Calculated properties

formula & space group & case & measured & functional & remark & result \\
\hline
SrAl2 & Imma & (011) surface & - & PBE & - & surface energy 0.60 J/m2 \\
TaTeSe & R3m & - & - & optB86b-vdW & - & volume 24.4 Å³/atom \\
15R-ZnS & - & - & - & HSE06 & - & net magnetic moment 0.00 μB/atom \\
GdBrCl$_{2}$ & Cm, #8 & - & - & r²SCAN+rVV10 & - & exfoliation energy 8.9 meV/Å² \\
InIrTh & P$\bar{6}$2m, #189 & (11$\bar{2}$1) face & - & r2SCAN & - & adsorption energy of whole CH4 in r2SCAN -0.21 eV; energy of CH4's fragments side by side in r2SCAN 0.29 eV \\
IrSe$_{2}$ & C2/m, #12 & (20$\bar{1}$) face & - & PET-MAD, on a structure that it relaxed and DFT didn't & - & adsorption energy of O by a learned potential, which relaxed the structure 1.38 eV; adsorption energy of OH by a learned potential, which relaxed the structure -0.15 eV; adsorption energy of O less that of OH by a learned potential, which relaxed the structure 1.53 eV \\
SnPtSc & P$\bar{6}$2m, #189 & - & - & r2SCAN & - & density 10.17 g/cm³; energy above competing phases 36 meV/atom; cohesive energy 5.39 eV/atom; states at Fermi level 0.32 per eV per atom \\
NiBaLi$_{4}$ & P4/nbm, #125 & - & - & r2SCAN & - & formation energy 0.15 eV/atom \\
full-Heusler TiFe$_{2}$Si & - & - & - & r2SCAN & - & formation energy -0.53 eV/atom \\
Mg$_{3}$Bi$_{2}$Cl$_{12}$ & P312, #149 & - & - & r²SCAN+rVV10 & - & net magnetic moment 0.00 μB/atom \\
Al-doped 4H-SiC (10^17 cm⁻³) grown at 1500 °C with an anion share of 1 & - & - & - & VASP (PBEsol with hybrid band edges) & - & log10 of the holes per cm³ 15.26; supersaturation -1.40 eV \\
Ra2Pt2H & P-6m2 & - & - & r2SCAN & - & density 9.71 g/cm³; cohesive energy 4.01 eV/atom; states at Fermi level 0.364 per eV per atom \\
TlPb2Cl7 & C2/m & - & - & r²SCAN+rVV10 & - & volume 27.1 Å³/atom \\
Al$_{4}$CoTc & Cmmm, #65 & - & - & r2SCAN & - & net magnetic moment 0.00 μB/atom \\
chalcopyrite SnMgAs$_{2}$ & - & - & - & the study of doping limits (r²SCAN+rVV10, against HSE06's band edges) & - & n-type doping limit below the conduction-band bottom -0.23 eV; p-type doping limit above the valence-band top 0.35 eV; lower doping limit -0.23 eV \\
Al$_{6}$LaSr & P$\bar{6}$m2, #187 & - & - & r2SCAN & - & volume 23.1 Å³/atom \\
AlHF$_{2}$ & C2, #5 & - & - & r²SCAN+rVV10 & - & density 2.77 g/cm³; energy above competing phases 32 meV/atom; cohesive energy 4.56 eV/atom \\
CuTa2PS2 & P63mc & - & - & r2SCAN & - & density 8.97 g/cm³; energy above competing phases 39 meV/atom; cohesive energy 5.79 eV/atom; states at Fermi level 0.12 per eV per atom \\
BiPd & Cmcm, #63 & (010) face & - & r2SCAN & - & surface energy 0.47 J/m2 \\
InBa$_{2}$N & Cmcm, #63 & (130) face & - & r²SCAN+rVV10 & - & surface energy 0.47 J/m2 \\
Ba$_{3}$BO$_{3}$P & P6$_{3}$/mmc, #194 & - & - & r²SCAN+rVV10 & - & density 4.73 g/cm³; energy above competing phases -35 meV/atom; cohesive energy 5.68 eV/atom \\
La$_{2}$BaO$_{2}$F$_{4}$ & I4/mmm, #139 & - & - & r²SCAN+rVV10 & - & formation energy -4.19 eV/atom \\
Mg2IrH7 & Fm-3m & - & - & r2SCAN & - & density 5.60 g/cm³; energy above competing phases 162 meV/atom; cohesive energy 2.91 eV/atom \\
Ti$_{2}$LuSi & Cmcm, #63 & - & - & r2SCAN & - & net magnetic moment 0.06 μB/atom \\
Li2Sr2Ta3O10 & I4/mmm & (001) surface & - & r2SCAN & - & work function 1.81 eV \\
Ga$_{4}$Rh$_{3}$ & R$\bar{3}$m, #166 & - & - & r2SCAN & - & volume 14.8 Å³/atom \\
F on Si(111) at +0.6% strain & - & - & - & HSE06 & - & ionisation potential 7.05 eV; electron affinity 5.97 eV \\
rock salt CaS & - & - & smallest direct gap 5.34 eV (NaCl structure, 2 K, at X) & HSE06 & - & theoretical least direct gap 4.32 eV \\
CuGdO$_{2}$ & R$\bar{3}$m, #166 & - & - & r2SCAN & - & density 6.56 g/cm³; energy above competing phases 21 meV/atom; cohesive energy 5.90 eV/atom \\
LiLaSn & F-43m & (111) surface & - & PBE & - & surface energy 0.65 J/m2 \\
1T-Gd$_{2}$CBr$_{2}$ & - & - & - & r²SCAN+rVV10 & the magnetic order is undecided & largest atomic moment 6.95 μB; magnetisation 1.34 T; lead of parallel spins over the best other order 0.0 meV per magnetic atom \\
TiCa$_{2}$S$_{4}$ & Cmm2, #35 & - & - & r2SCAN & - & energy above competing phases 51 meV/atom \\